First-principles data

| Formula | Space group | System | Theory | Remark | Result |
|---|---|---|---|---|---|
| Si2CGe | C2/m | (010) surface, 3.5 Å film | LDA | - | DOS near EF (about ±0.2 eV) 0.063 states/eV per atom |
| Heusler AlPd₂Sc | - | Ga(Al) center, 1 in every 8 substituted | mBEEF | - | DOS near EF (about ±0.4 eV) 0.466 states/eV per atom |
| Sn₄TiS₂Se₈ | P3m1 | V(S)⁰ center (site 1 of 2), 45-atom cell, μi = μi(pure element) | rVV10 | - | E_f 1.12 eV |
| Al₄Pd₃Mn(110) | P4/mmm | 10.5 Å thin film | PBEsol | - | workfunction 4.82 eV |
| Rh₃MoTi₄ | P4/mmm | - | r2SCAN | - | DOS near EF (about ±0.4 eV) 0.863 states/eV per atom |
| CuAu₄(101) | I4/mmm | 8.5 Å thin film | PBEsol | - | workfunction 5.06 eV |
| HfTeSe₄ | C2/m | 2D sheet, 3 ML | LDA | - | ionisation energy 5.72 eV |
| Al₃MnY₃Ge₂ | P6̄2m | - | PBEsol | not the ground state | DOS near EF (about ±0.2 eV) 0.571 states/eV per atom; spin polarisation of the electronic states near the Fermi level -61.15 %; arithmetic mean of the Voigt and Reuss shear moduli 70.28 GPa; Young's modulus E in the Hill approximation 168.7 GPa; second-order elastic constant C11 164.2 GPa; second-order elastic constant C12 40.74 GPa |
| GaTeSiAs | P3m1 | sheet, 1 layer | r²SCAN+D3(BJ) | - | cleavage energy 0.28 J/m2 |
| GaAgS₂(010) | Pmn2₁ | 15.8 Å thin film | r2SCAN | - | E_vac − E_CBM 4.88 eV |
| ScPd2Ga | Fm-3m | Pb substituting for Ga, 6.25% Pb | PBEsol | - | DOS near EF (about ±0.4 eV) 0.517 states/eV per atom |
| AlSr₂BaO₄F | I4/mcm | - | HSE06 | - | calculated maximum bandgap in the neighbourhood of the Fermi energy 6.118 eV; calculated occupied-unoccupied gap 6.118 eV |
| FeK₂C₄O₄ | Fddd | Re(Fe) center, 1 in every 4 substituted | r2SCAN | - | calculated maximum bandgap in the neighbourhood of the Fermi energy 2.031 eV; calculated occupied-unoccupied gap 0.295 eV |
| AgHS | C2/m | neutral O interstitial, 24-atom cell, from the pure elements | PBEsol | - | E_f -0.70 eV |
| Al₃V₅(100) | I4/mmm | 3.7 Å thin film | PBEsol | - | workfunction 4.40 eV |
| RbAgO2 | Cmcm | (100) surface, 7.0 Å film | LDA | - | calculated lowest direct band-gap energy E_dir 0.708 eV |
| MgCN2 | R-3m | Ge substituting for N, 1 in 32 | PBEsol | - | substitution energy 6.39 eV |
| HfIrCuAl | F-43m | - | r2SCAN | - | unit-cell edge length a 6.252 Å; ρ 12.53 g/cm³; mean nearest-neighbor separation 2.707 Å; minimum atomic pair distance r_min 2.707 Å |
| InCoIrHf(110) | F4̄3m | 4.5 Å thin film | HSEsol | - | magnetization M 0.21 μB/atom |
| GaAuSe₂ | P4₂/m | I(Se) center, 1 in every 16 substituted | AM05 | - | calculated maximum bandgap in the neighbourhood of the Fermi energy 2.051 eV; calculated occupied-unoccupied gap 0.071 eV |
| WV2IrO8 | Imm2 | Mo substituting for V (site 2 of 2), 1 in 6 | PBEsol | - | substitution energy 1.65 eV |
| Hf5ZrO2 | C2 | - | BLYP | doubtful: it includes the strain energy of another functional's geometry | energy of mixing ΔE_mix (reference states: Zr₃O and Hf₃O, both in space group P6322) 1.564 meV/atom |
| SrAu6Si | R-3m | (10-10) surface, 9.7 Å film | vdW-DF | doubtful: it includes the strain energy of another functional's geometry | E_surf 0.61 J/m2 |
| Pd2Te | - | (001) film, about 12 Å thick, with Pt for the outermost Pd | HSE06 | - | DOS near EF (about ±0.2 eV) 0.384 states/eV per atom |